According to HSE06, Ti2Co2Al (space group #71) has a computed band gap E_g of 0.00 eV. According to AM05, TaRuP (space group #62) has a computed band gap E_g of 0.00 eV. At the r2SCAN level, K2ZrTaO6 (space group #225) shows a computed band gap E_g of 0.00 eV. At the SOGGA11-X level, C10H5F5Fe (space group #11) (at 2 GPa) shows a computed band gap E_g of 7.08 eV. At the PBEsol level, Sc2Ru6C (space group Fm-3m) shows a computed band gap E_g of 0.00 eV. According to HSE12s, Ti3Bi2Sb (space group #63) has a computed band gap E_g of 0.00 eV. At the r2SCAN level, Au5Zn4Ge (space group #123) shows a computed band gap E_g of 0.00 eV. According to DSH, molybdenum hexafluoride (space group #162) has a computed band gap E_g of 9.42 eV.